Calculated properties

Calculations on a Te-on-Cl substitution in a sheet of RuTlOCl4 (sublattice concentration 1/16) with GGA-PBEsol yield a substitution energy of 1.23 eV.
Calculations on a (100) slab of HfFe4Ge2 (P42/mnm) (10.4 Å thick) with r2SCAN+rVV10 yield a calculated E_g of 0.00 eV.
With N12, we obtain for a (10-11) slab of Nb7Fe6 mu phase (12.6 Å thick) (remark: doubtful) an E_vac − E_F of 3.79 eV.
Calculations on Li2Al2Se3S (C2) with HSE06 hybrid DFT yield a volume per atom of 22.2 Å³ per atom.
Calculations on InGa4AsSb4 (Cm) with GGA-PBEsol yield a G_H of 29.42 GPa, a VRH Young's modulus of 74.19 GPa, an isotropic Poisson ratio (VRH) of 0.261, a Vickers hardness predicted by an empirical model of 4.443 GPa, a longitudinal wave velocity of the polycrystalline aggregate of 4.031 km s⁻¹ and a polycrystalline transverse sound velocity of 2.294 km s⁻¹.
Calculations on Zr3C2O (C2/m) with AM05 yield a near-Fermi-level density of states (DOS, window half-width ≈ 0.4 eV) of 0.273 states/eV per atom.
Calculations on a Ni-on-P substitution (site 2 of 2) in alpha-cadmium diphosphide (sublattice concentration 1/16) with DFT-LDA (remark: doubtful) yield a net μ_spin per cell of 0.158 Bohr magnetons and a maximum site-projected spin moment of 0.051 Bohr magnetons.
Calculations on a (110) slab of ordered YAs0.2Sb0.8 (I4/mmm) (12.1 Å thick) with DFT-LDA yield a near-Fermi-level density of states (DOS, window half-width ≈ 0.2 eV) of 0.125 states/eV per atom.